DFT results

Mn₅Si₃ (P6₃/mcm, #193), (0001) plane strained biaxially by +1.5% | DFT-PBE | average DOS within approximately ±0.4 eV of the Fermi level: 1.254 states/eV per atom | ΔE vs. the undeformed cell: 7.824 meV atom⁻¹ | half-trace of the in-plane stress tensor (compression negative): 7.100 GPa
CrN (I4/mmm, #139), -2.4% [110] uniaxial strain, lateral dimensions fixed | revPBE | average DOS within approximately ±0.4 eV of the Fermi level: 0.492 states/eV per atom | highest spin moment of any atom: 2.379 Bohr magnetons [observed: unstrained CrN (NaCl type): ordered moment = 2.4 μB (for Cr, low temperature, neutron diffraction)]